Relaxed structures from a DFT study of an O vacancy near the interface of Al2O3 on Ga-terminated GaAs(001)

They can include metastable forms and reference structures, such as a clean host or a free molecule. Learned potentials proposed many of the starting structures, and made any amorphous part.

A periodic cell (Al56As48Ga56H2O94, charge +2), relaxed in HSE06:
256
Lattice="11.3358 0 0 0 11.3358 0 -0.0466 0.1965 31.2178" pbc="T T T"
Ga 2.643 8.816 0.152
Ga 8.175 2.734 0.32
Ga 0.114 11.182 0.255
Ga 5.242 0.527 0.429
Ga 0.408 5.293 0.44
Ga 5.683 5.476 0.49
Ga 2.814 2.979 0.813
As 9.87 4.152 1.536
As 7.04 7.25 1.479
As 1.421 7.179 1.599
As 9.876 9.917 1.621
As 4.114 10.078 1.651
As 1.314 1.378 1.793
As 6.955 1.417 1.875
As 4.261 4.374 2.047
Ga 8.493 5.757 2.935
Ga 5.606 8.621 3.002
Ga 11.218 2.83 3.139
Ga 11.277 8.499 3.072
Ga 8.465 11.279 3.138
Ga 2.775 0.051 3.216
Ga 2.74 5.863 3.223
Ga 5.683 2.901 3.357
As 9.825 1.43 4.543
As 1.327 4.304 4.507
As 7.141 4.404 4.533
As 9.864 7.097 4.475
As 4.236 7.24 4.529
As 1.333 9.936 4.527
As 7.012 9.927 4.53
As 4.188 1.461 4.624
Ga 5.641 5.772 5.933
Ga 8.447 8.509 5.936
Ga 5.627 0.039 5.994
Ga 2.751 2.911 5.981
Ga 8.467 2.908 5.965
Ga 11.269 5.707 5.954
Ga 2.78 8.587 5.974
Ga 11.278 11.368 5.953
As 4.213 4.34 7.331
As 1.36 7.143 7.35
As 9.862 9.95 7.343
As 1.345 1.46 7.372
As 7.04 1.493 7.364
As 9.871 4.301 7.384
As 7.034 7.141 7.391
As 4.196 9.978 7.393
Ga 8.467 0.058 8.761
Ga 5.604 2.91 8.778
Ga 11.269 2.876 8.799
Ga 2.798 5.745 8.766
Ga 8.442 5.706 8.803
Ga 5.615 8.567 8.809
Ga 11.289 8.564 8.791
Ga 2.775 11.389 8.804
As 1.376 4.311 10.145
As 4.204 1.473 10.184
As 9.858 1.452 10.215
As 7.019 4.302 10.224
As 9.857 7.148 10.184
As 4.183 7.166 10.212
As 1.367 9.973 10.234
As 7.055 9.997 10.177
Ga 8.409 2.838 11.639
Ga 2.753 2.878 11.563
Ga 11.307 5.735 11.554
Ga 5.613 5.765 11.621
Ga 8.452 8.578 11.607
Ga 5.647 11.402 11.598
Ga 2.782 8.562 11.688
Ga 11.292 11.403 11.658
As 4.151 4.307 12.936
As 9.901 4.29 12.926
As 7.004 7.225 13.036
As 4.261 10.016 13.041
As 6.996 1.439 13.11
As 1.377 1.51 13.056
As 1.328 7.104 13.055
As 9.884 9.95 13.052
Ga 8.502 5.741 14.252
Ga 2.889 0.142 14.436
Ga 5.49 2.933 14.405
Ga 11.271 2.958 14.444
Ga 2.745 5.625 14.412
Ga 11.311 8.569 14.508
Ga 8.444 11.296 14.49
Ga 5.594 8.611 14.567
As 7.011 4.414 15.587
As 9.881 1.458 15.806
As 9.833 7.038 15.838
As 4.084 7.08 15.79
As 1.591 9.945 15.793
As 4.105 1.643 15.981
As 1.332 4.303 15.969
As 7.108 9.94 16.082
Ga 8.233 2.86 16.904
Ga 0.221 0.162 17.009
Ga 5.681 5.802 17.073
Ga 5.807 0.381 17.179
Ga 0.14 5.977 17.346
Ga 8.245 8.036 17.385
Ga 2.728 8.348 17.425
Ga 2.363 2.714 17.596
O 6.972 1.773 17.895
O 0.957 7.656 17.902
O 6.659 7.202 17.961
H 5.048 4.788 18.102
O 1.247 1.267 18.206
O 8.697 3.685 18.473
O 11.101 10.434 18.468
O 4.223 8.381 18.601
O 4.757 11.17 18.621
O 9.497 8.018 18.878
Al 11.221 8.727 18.859
O 2.819 3.886 18.987
O 11.24 5.111 18.969
O 2.165 10.051 19.363
Al 7.538 2.437 19.501
Al 5.823 7.641 19.554
Al 1.049 11.369 19.604
Al 10.013 3.89 19.702
Al 3.844 9.738 19.706
Al 5.234 0.722 20.011
O 6.383 3.783 20.104
Al 4.364 4.012 20.083
Al 1.392 4.746 20.118
O 6.929 0.722 20.289
O 9.118 2.325 20.34
O 4.923 6.099 20.275
O 1.809 6.585 20.342
O 0.321 3.215 20.378
O 7.384 6.904 20.383
O 6.11 9.278 20.438
O 4.37 2.173 20.608
Al 8.927 7.684 20.579
O 11.285 8.566 20.661
Al 7.247 5.206 20.798
O 10.897 11.299 20.832
O 9.061 4.92 20.907
O 1.825 0.997 21.049
Al 3.429 6.732 21.004
O 3.802 8.461 21.095
O 4.286 10.968 21.107
O 3.035 4.636 21.248
O 8.735 9.344 21.169
Al 7.339 10.493 21.185
Al 9.744 1.159 21.383
Al 0.538 7.043 21.506
Al 10.389 9.812 21.611
Al 3.427 1.098 21.697
Al 0.892 2.319 21.73
O 0.326 5.261 21.857
O 9.902 7.101 22.127
Al 5.001 9.29 22.139
O 8.561 0.26 22.217
O 6.765 5.224 22.521
Al 9.962 5.263 22.478
O 10.749 1.902 22.656
O 6.427 10.362 22.805
O 2.054 2.91 22.944
O 3.484 6.598 22.883
Al 2.85 4.631 23.025
O 6.018 7.905 22.973
O 1.014 7.663 23.128
O 6.665 2.118 23.195
Al 5.361 6.224 23.207
O 3.956 0.838 23.36
O 8.997 3.908 23.37
O 10.701 9.694 23.364
Al 7.214 3.796 23.461
O 4.551 4.427 23.467
O 3.71 9.38 23.555
Al 7.655 0.465 23.722
Al 10.617 7.635 23.868
Al 2.632 7.915 23.869
Al 7.094 8.975 23.969
Al 9.871 2.554 24.05
O 1.515 0.607 24.159
Al 5.305 1.599 24.171
O 10.526 5.84 24.291
Al 3.101 10.857 24.381
O 8.194 10.298 24.507
Al 0.403 10.634 24.45
Al 1.531 2.366 24.561
O 2.013 4.791 24.631
O 8.785 7.938 24.577
O 8.738 1.515 24.852
O 11.267 3.104 24.939
O 5.295 6.282 24.977
O 1.776 9.68 25.02
O 6.698 4.122 25.119
O 6.419 0.582 25.183
Al 4.893 4.446 25.193
Al 0.313 4.844 25.193
O 4.57 2.65 25.336
Al 9.482 9.565 25.371
O 2.372 7.262 25.634
O 10.974 8.283 25.595
O 6.145 8.972 25.563
O 10.621 10.916 25.773
O 4.013 11.382 25.845
Al 5.919 7.321 26.199
O 2.052 2.234 26.265
Al 8.98 7.342 26.31
Al 1.303 8.524 26.284
Al 5.68 10.561 26.312
Al 7.8 1.279 26.422
Al 3.724 1.709 26.497
Al 2.417 5.622 26.458
O 7.501 6.377 26.542
O 3.955 4.817 26.627
Al 7.296 4.554 26.688
O 0.801 5.066 26.852
O 8.75 9.042 26.945
O 8.026 2.974 27.06
Al 10.556 11.244 27.515
O 6.622 0.291 27.574
O 4.812 7.272 27.571
O 9.004 0.693 27.747
Al 0.894 2.329 27.661
O 9.931 6.993 27.714
O 2.11 9.069 27.776
O 4.861 9.885 27.796
O 6.067 4.577 27.929
O 0.787 0.574 27.971
O 4.366 1.729 28.107
O 10.707 2.949 28.059
Al 4.517 5.607 28.23
Al 3.804 8.566 28.336
O 10.942 9.779 28.409
Al 9.079 2.883 28.495
O 2.738 5.768 28.467
Al 9.475 8.787 28.586
Al 4.874 11.384 28.692
O 1.976 2.989 28.898
Al 1.451 10.408 28.87
O 8.593 4.746 28.982
Al 7.69 0.261 29.15
Al 9.808 6.083 29.162
Al 1.551 4.752 29.256
O 3.063 11.356 29.253
Al 3.157 1.789 29.414
Al 6.84 4.839 29.47
O 8.367 9.969 29.633
O 8.267 1.997 29.836
O 0.008 5.539 29.768
O 5.385 5.825 29.864
O 6.013 0.228 30.03
O 9.279 7.604 30.003
O 3.603 8.434 30.017
H 10.757 0.867 30.315
O 1.206 10.099 30.631
O 3.926 2.078 30.952
O 1.842 4.471 31.032
O 6.911 4.276 31.101
Ga 8.487 8.833 31.214

A periodic cell (Al56As48Ga56H2O94, charge +1, net moment 1 μB), relaxed in HSE06:
256
Lattice="11.3358 0 0 0 11.3358 0 -0.0466 0.1965 31.2178" pbc="T T T"
Ga 8.675 8.711 0.126
Ga 2.592 8.829 0.199
Ga 8.199 2.765 0.258
Ga 0.134 11.273 0.289
Ga 5.745 5.457 0.372
Ga 5.286 0.499 0.453
Ga 2.961 3.026 0.858
As 9.836 4.317 1.383
As 7.051 7.278 1.429
As 1.279 7.165 1.458
As 4.107 10.09 1.662
As 9.911 10.063 1.714
As 1.37 1.468 1.778
As 6.98 1.478 1.856
As 4.402 4.435 2.071
Ga 8.459 5.773 2.898
Ga 11.24 2.992 2.995
Ga 11.313 8.548 3.041
Ga 5.616 8.633 2.969
Ga 2.697 5.871 3.064
Ga 2.78 0.099 3.208
Ga 8.464 0.051 3.175
Ga 5.746 2.941 3.387
As 9.859 7.142 4.428
As 4.182 7.261 4.448
As 9.866 1.571 4.481
As 1.337 4.366 4.459
As 1.344 9.983 4.522
As 7.01 9.967 4.508
As 4.206 1.504 4.612
As 7.172 4.455 4.568
Ga 11.275 0.113 5.898
Ga 2.752 2.958 5.942
Ga 5.606 5.82 5.884
Ga 11.271 5.767 5.905
Ga 8.454 8.549 5.9
Ga 2.795 8.624 5.943
Ga 5.634 0.072 5.978
Ga 8.508 2.966 5.971
As 1.351 1.507 7.348
As 7.058 1.532 7.342
As 4.208 4.381 7.31
As 1.366 7.186 7.325
As 9.866 10.009 7.3
As 9.903 4.361 7.382
As 7.022 7.181 7.352
As 4.204 10.009 7.38
Ga 8.472 0.091 8.74
Ga 5.611 2.946 8.748
Ga 2.795 5.782 8.745
Ga 2.776 0.09 8.779
Ga 11.284 2.916 8.789
Ga 8.438 5.751 8.772
Ga 5.623 8.599 8.792
Ga 11.291 8.613 8.752
As 1.387 4.345 10.142
As 4.211 1.507 10.164
As 9.866 1.483 10.201
As 7.026 4.334 10.204
As 4.188 7.195 10.199
As 9.858 7.191 10.157
As 1.369 10.006 10.216
As 7.063 10.027 10.165
Ga 11.304 5.769 11.533
Ga 5.649 0.096 11.58
Ga 11.295 0.093 11.646
Ga 2.763 2.906 11.556
Ga 8.414 2.865 11.623
Ga 5.615 5.787 11.607
Ga 8.456 8.604 11.595
Ga 2.782 8.59 11.672
As 4.159 4.329 12.937
As 9.911 4.312 12.915
As 1.386 1.53 13.049
As 1.328 7.127 13.044
As 7.009 7.244 13.026
As 4.263 10.043 13.028
As 9.891 9.97 13.047
As 7.001 1.46 13.1
Ga 8.505 5.754 14.242
Ga 2.892 0.158 14.437
Ga 5.493 2.945 14.408
Ga 11.28 2.975 14.44
Ga 2.749 5.651 14.41
Ga 11.313 8.584 14.508
Ga 8.446 11.311 14.485
Ga 5.59 8.63 14.552
As 7.02 4.424 15.582
As 9.891 1.468 15.802
As 9.837 7.04 15.836
As 4.077 7.115 15.787
As 1.596 9.957 15.797
As 4.109 1.652 15.992
As 1.349 4.307 15.974
As 7.105 9.948 16.074
Ga 8.228 2.854 16.9
Ga 0.23 0.171 17.017
Ga 5.668 5.81 17.051
Ga 5.802 0.377 17.194
Ga 0.142 5.962 17.351
Ga 8.227 8.028 17.372
Ga 2.718 8.366 17.46
Ga 2.366 2.719 17.629
O 6.979 1.757 17.892
O 0.947 7.649 17.903
O 6.646 7.2 17.957
H 5.022 4.798 18.058
O 1.254 1.262 18.226
O 8.694 3.657 18.474
O 11.117 10.42 18.461
O 4.226 8.366 18.62
O 4.763 11.17 18.642
Al 11.19 8.71 18.844
O 9.477 7.993 18.866
O 2.815 3.875 19.034
O 11.236 5.072 18.96
O 2.201 10.05 19.369
Al 7.532 2.42 19.504
Al 5.79 7.617 19.555
Al 1.059 11.349 19.621
Al 10.002 3.867 19.707
Al 3.873 9.716 19.746
Al 5.224 0.719 20.041
O 6.359 3.756 20.092
Al 4.341 4.007 20.138
Al 1.359 4.737 20.165
O 6.922 0.709 20.298
O 4.891 6.035 20.271
O 1.826 6.57 20.341
O 9.105 2.308 20.354
O 0.307 3.179 20.404
O 7.334 6.888 20.385
O 6.085 9.263 20.444
Al 8.883 7.661 20.563
O 11.304 8.57 20.634
O 4.357 2.16 20.654
Al 7.196 5.186 20.801
O 10.891 11.283 20.823
O 9.017 4.919 20.871
O 1.823 0.972 21.091
Al 3.423 6.682 21.055
O 3.821 8.414 21.125
O 8.727 9.336 21.112
O 4.291 10.952 21.14
Al 7.328 10.468 21.185
O 3.017 4.613 21.328
Al 9.735 1.135 21.392
Al 0.534 7.05 21.478
Al 10.377 9.787 21.59
Al 3.426 1.072 21.737
Al 0.882 2.292 21.767
O 0.283 5.267 21.763
O 9.866 7.116 22.074
O 8.557 0.215 22.22
Al 5.009 9.243 22.187
Al 9.931 5.259 22.421
O 6.71 5.181 22.52
O 10.742 1.849 22.676
O 6.452 10.312 22.826
O 3.472 6.568 22.938
O 2.008 2.9 23.012
O 6.013 7.862 23.015
Al 2.84 4.602 23.124
O 1.005 7.641 23.106
O 6.651 2.091 23.225
O 8.991 3.851 23.299
Al 5.344 6.182 23.29
O 10.696 9.652 23.338
O 3.934 0.835 23.407
Al 7.215 3.774 23.482
O 4.525 4.396 23.591
O 3.707 9.369 23.578
Al 7.641 0.375 23.728
Al 10.587 7.625 23.847
Al 2.6 7.909 23.894
Al 9.822 2.505 24.047
Al 7.098 8.904 24.038
O 10.507 5.824 24.121
O 1.479 0.59 24.237
Al 5.301 1.586 24.213
Al 3.078 10.843 24.417
Al 0.364 10.592 24.454
Al 1.475 2.356 24.631
O 8.761 7.87 24.648
O 8.202 10.231 24.573
O 1.886 4.754 24.707
O 8.732 1.416 24.833
O 11.195 3.064 24.974
O 5.292 6.267 25.044
O 1.755 9.628 24.993
O 6.785 4.168 25.131
Al 0.143 4.829 25.136
O 6.385 0.499 25.18
Al 4.986 4.423 25.314
O 4.638 2.616 25.433
Al 9.458 9.445 25.469
O 2.328 7.22 25.645
O 10.978 8.201 25.595
O 6.108 8.952 25.595
O 10.612 10.807 25.811
O 3.967 11.369 25.893
O 2.016 2.253 26.346
Al 5.886 7.316 26.272
Al 1.286 8.498 26.289
Al 5.636 10.517 26.345
Al 7.759 1.139 26.385
Al 8.963 7.204 26.433
Al 2.301 5.581 26.472
Al 3.709 1.706 26.553
O 3.845 4.767 26.601
Al 7.533 4.539 26.712
O 7.397 6.466 26.701
O 0.522 5.218 26.814
O 7.88 2.764 27.018
O 8.86 8.942 27.074
Al 10.529 11.097 27.547
O 4.7 7.25 27.57
O 6.68 11.479 27.574
O 9.063 0.691 27.784
Al 0.844 2.309 27.756
O 6.045 4.556 27.775
O 2.093 9.073 27.767
O 4.814 9.853 27.827
O 9.906 6.874 27.905
O 0.68 0.576 28.032
O 10.652 3.154 28.007
Al 10.415 5.152 28.083
O 4.363 1.686 28.162
Al 4.484 5.551 28.16
Al 8.987 2.647 28.392
O 2.664 5.697 28.412
Al 3.75 8.536 28.357
O 11.013 9.686 28.46
O 8.573 4.538 28.627
Al 9.65 8.549 28.728
Al 4.824 11.327 28.749
Al 1.431 10.384 28.912
O 1.92 2.941 29.008
Al 7.691 11.46 29.183
Al 6.884 4.828 29.286
O 3.019 11.345 29.275
Al 3.157 1.772 29.483
Al 1.734 4.733 29.542
O 0.059 5.335 29.592
O 8.428 9.847 29.675
O 5.404 5.79 29.758
O 8.272 1.877 29.854
O 3.52 8.449 30.034
O 6.017 11.462 30.045
H 10.75 0.939 30.352
O 9.779 7.723 30.41
O 1.183 10.155 30.68
O 6.988 4.308 30.938
O 3.999 2.026 30.983
O 2.267 4.6 31.126
Ga 10.854 6.294 31.142

A periodic cell (Al56As48Ga56H2O94), relaxed in HSE06:
256
Lattice="11.3358 0 0 0 11.3358 0 -0.0466 0.1965 31.2178" pbc="T T T"
Ga 8.679 8.695 0.143
Ga 8.172 2.752 0.238
Ga 2.582 8.825 0.217
O 1.744 4.08 0.254
Ga 5.821 5.504 0.293
Ga 0.143 11.253 0.31
Ga 5.276 0.47 0.478
Ga 2.877 2.899 0.981
As 9.822 4.293 1.381
As 1.272 7.16 1.474
As 7.078 7.266 1.474
As 4.111 10.053 1.697
As 9.904 10.052 1.733
As 1.346 1.33 1.916
As 6.974 1.469 1.861
As 4.393 4.447 1.937
Ga 8.468 5.741 2.913
Ga 11.23 2.967 2.988
Ga 2.71 5.841 3.027
Ga 5.62 8.603 2.995
Ga 11.304 8.534 3.055
Ga 8.458 0.046 3.185
Ga 5.711 2.97 3.325
Ga 2.796 11.343 3.297
As 1.341 4.349 4.443
As 9.857 7.122 4.444
As 9.855 1.562 4.502
As 4.173 7.225 4.457
As 7.007 9.959 4.523
As 4.214 1.509 4.608
As 7.146 4.435 4.567
As 1.331 9.922 4.585
Ga 11.266 0.1 5.912
Ga 2.746 2.946 5.936
Ga 11.28 5.748 5.903
Ga 5.599 5.802 5.894
Ga 8.45 8.536 5.908
Ga 5.634 0.075 5.982
Ga 8.483 2.95 5.974
Ga 2.794 8.573 5.977
As 4.198 4.366 7.322
As 9.858 9.997 7.316
As 1.346 1.501 7.353
As 7.05 1.523 7.365
As 9.892 4.351 7.378
As 1.357 7.154 7.357
As 7.014 7.171 7.36
As 4.198 10.004 7.382
Ga 2.771 0.086 8.785
Ga 8.467 0.082 8.754
Ga 5.601 2.938 8.762
Ga 11.274 2.911 8.788
Ga 8.435 5.745 8.777
Ga 2.792 5.763 8.767
Ga 5.616 8.595 8.795
Ga 11.282 8.603 8.766
As 4.198 1.506 10.181
As 9.861 1.481 10.208
As 1.373 4.336 10.154
As 7.018 4.334 10.212
As 4.182 7.192 10.209
As 9.845 7.188 10.173
As 1.362 10.004 10.223
As 7.052 10.022 10.175
Ga 11.299 5.77 11.544
Ga 5.638 0.09 11.591
Ga 2.755 2.915 11.574
Ga 8.407 2.865 11.628
Ga 5.612 5.79 11.62
Ga 8.439 8.604 11.611
Ga 11.29 0.095 11.654
Ga 2.775 8.591 11.68
As 9.898 4.317 12.92
As 4.149 4.348 12.956
As 6.988 7.255 13.048
As 4.256 10.038 13.041
As 1.38 1.535 13.056
As 6.992 1.461 13.103
As 1.326 7.128 13.052
As 9.878 9.976 13.053
Ga 8.49 5.761 14.246
Ga 2.886 0.162 14.441
Ga 5.487 2.948 14.408
Ga 11.277 2.989 14.441
Ga 2.777 5.704 14.451
Ga 11.304 8.587 14.504
Ga 8.432 11.315 14.495
Ga 5.544 8.612 14.597
As 6.992 4.444 15.582
As 9.87 1.493 15.798
As 9.831 7.047 15.832
As 1.578 9.967 15.783
As 3.996 7.2 15.899
As 4.116 1.648 15.996
As 1.356 4.319 15.963
As 7.083 9.958 16.086
Ga 8.22 2.891 16.899
Ga 0.22 0.195 16.979
Ga 5.617 5.828 17.047
Ga 5.812 0.4 17.236
Ga 0.159 5.982 17.337
Ga 8.199 8.027 17.352
Ga 2.374 2.724 17.612
Ga 2.635 8.592 17.695
O 6.994 1.779 17.892
O 0.896 7.686 17.915
H 5.024 4.756 18.041
O 6.656 7.17 17.956
O 1.286 1.237 18.188
O 11.164 10.413 18.435
O 8.703 3.688 18.465
O 4.302 8.397 18.649
O 4.788 11.231 18.699
Al 11.098 8.708 18.823
O 11.246 5.083 18.933
O 9.419 8.018 18.866
O 2.819 3.885 19.008
O 2.313 9.983 19.217
Al 7.538 2.438 19.506
Al 5.804 7.62 19.546
Al 1.113 11.291 19.557
Al 10.018 3.879 19.692
Al 4.014 9.751 19.796
Al 5.2 0.786 20.12
O 6.378 3.782 20.083
Al 4.376 4.047 20.083
Al 1.367 4.753 20.14
O 4.911 6.062 20.223
O 6.911 0.754 20.322
O 9.121 2.311 20.324
O 1.867 6.593 20.304
O 0.33 3.171 20.356
O 7.335 6.913 20.4
O 6.058 9.307 20.446
Al 8.875 7.689 20.586
O -0.031 8.598 20.599
O 4.343 2.231 20.695
Al 7.223 5.203 20.808
O 10.886 11.28 20.782
O 9.035 4.922 20.864
O 1.845 0.882 20.998
Al 3.457 6.69 21.049
O 8.725 9.366 21.122
O 3.823 8.442 21.166
Al 7.32 10.5 21.206
O 4.266 11.017 21.189
O 3.082 4.656 21.279
Al 9.728 1.126 21.362
Al 0.553 7.068 21.424
Al 10.391 9.801 21.601
Al 0.887 2.203 21.669
O 0.291 5.289 21.669
Al 3.371 1.193 21.828
O 9.886 7.136 22.054
O 8.552 0.242 22.226
Al 5.008 9.269 22.25
Al 9.977 5.258 22.408
O 6.753 5.212 22.524
O 10.761 1.843 22.627
O 2.167 2.725 22.803
O 6.46 10.325 22.844
O 3.544 6.553 22.92
Al 2.994 4.458 23.031
O 1.032 7.678 23.031
O 6.03 7.876 23.042
O 6.658 2.104 23.261
O 9.001 3.844 23.299
Al 5.387 6.186 23.329
O 10.735 9.704 23.338
O 3.982 0.848 23.459
Al 7.211 3.793 23.502
O 4.643 4.372 23.619
O 3.71 9.4 23.607
Al 7.638 0.37 23.747
Al 10.635 7.605 23.837
Al 2.635 7.91 23.795
Al 9.835 2.465 24.006
O 10.577 5.814 24.061
Al 7.126 8.885 24.078
O 1.489 0.696 24.279
Al 5.319 1.628 24.28
O 2.054 4.41 24.545
Al 0.381 10.682 24.469
Al 3.072 10.896 24.455
Al 1.508 2.597 24.617
O 8.221 10.222 24.578
O 8.773 7.855 24.655
O 8.746 1.401 24.832
O 11.132 3.108 24.969
O 1.75 9.692 25.015
O 5.309 6.278 25.083
O 6.402 0.505 25.21
O 6.809 4.197 25.152
Al 4.995 4.46 25.42
O 4.659 2.653 25.521
Al 10.607 4.805 25.497
O 2.289 7.171 25.466
Al 9.484 9.424 25.469
O 10.998 8.177 25.577
O 6.123 8.951 25.627
O 10.611 10.798 25.821
O 3.978 11.391 25.935
Al 2.181 5.438 25.988
Al 1.321 8.464 26.225
Al 5.885 7.321 26.332
Al 7.784 1.138 26.401
O 2.012 2.299 26.378
Al 5.643 10.523 26.363
Al 8.995 7.168 26.461
Al 3.686 1.723 26.596
O 3.714 4.888 26.634
Al 7.633 4.559 26.689
O 0.561 5.213 26.73
O 7.407 6.485 26.759
O 7.904 2.764 27.031
O 8.894 8.93 27.081
O 4.64 7.243 27.574
Al 10.541 11.082 27.553
O 6.686 11.483 27.601
O 6.039 4.558 27.746
O 2.091 9.013 27.742
O 9.077 0.682 27.793
Al 0.864 2.293 27.78
O 4.831 9.842 27.84
O 0.698 0.549 28.029
O 10.68 3.153 28.025
O 9.94 6.893 27.957
Al 10.458 5.174 28.111
O 4.349 1.676 28.207
Al 4.492 5.547 28.231
Al 9.014 2.644 28.398
Al 3.752 8.539 28.373
O 11.019 9.687 28.495
O 8.618 4.54 28.626
Al 9.665 8.545 28.749
Al 4.837 11.317 28.759
Al 1.434 10.348 28.907
O 1.869 2.835 29.121
O 3.049 5.376 29.129
Al 6.95 4.88 29.231
Al 7.7 11.455 29.198
O 3.03 11.29 29.282
Al 3.142 1.713 29.527
O 0.122 5.356 29.594
O 5.691 6.039 29.704
O 8.433 9.84 29.698
Al 1.732 4.57 29.801
O 8.296 1.859 29.859
O 3.513 8.48 30.048
O 6.019 11.453 30.07
H 10.775 0.965 30.401
O 9.791 7.717 30.444
O 1.182 10.144 30.691
O 6.951 4.251 30.868
O 3.945 1.963 31.049
Ga 10.874 6.268 31.15
